DFT results

Within vdW-DF2, InCr5S8 (C2/m) is found to have a net moment of 1.06 μB per atom.

MoAu5 (P-62m) (+2% biaxial strain in the (0001) plane, other dimensions held) was studied in HSE06 (remark: doubtful: the cells may be in different spin or electronic states, so their differences needn't come from the stated change), where its net moment equals 0.55 μB per atom.

CrBr2 (chromium(II) bromide) (Cmc2_1, No. 36) was studied in r²SCAN+D3(BJ) (remark: not the ground state), where its net moment equals 1.33 μB per atom.

KNi3F10 (I-42m, No. 121) was studied in r²SCAN, where its net moment equals 0.00 μB per atom.

Within SCAN, ZrOsCoGa (F-43m) (on the lattice of ZrFeCoGa) is found to have a net moment of 0.00 μB per atom.

Within PBEsol, CaCo3CuB (P6/mmm, No. 191) ((0001) biaxial strain, ε = -0.75%) is found to have a net moment of 0.40 μB per atom.

Within PBEsol, Sc4TiMnPt6 (P-3m1) (on the lattice of Sc4TiMnNi6) is found to have a net moment of 0.20 μB per atom.

Within HSE06, CrTeBr (R3m, No. 160) is found to have a net moment of 1.00 μB per atom.

FeGa2Al6 (P-62m) (spins up-up-down) was studied in PBEsol, where its net moment equals 0.01 μB per atom.

Mn2FeGaN (P4/mmm, No. 123) was studied in PBEsol (remark: doubtful: it relaxed to a cell whose proportions differ from the given one's by over 8%), where its net moment equals 0.50 μB per atom.

Ce2S2Te (I4/mmm, No. 139) was studied in PBEsol+SOC, where its net moment equals 0.38 μB per atom.

Within BEEF-vdW, Ti2WFe3 (P4/mmm, No. 123) is found to have a net moment of 0.30 μB per atom.